Calculated properties

At the r²SCAN+D3(BJ) level, Ga7AlSe5S3 [P3m1] (+6.75% shear strain between [1-100] and [11-20]) shows a mean electron effective mass of 0.53 electron masses.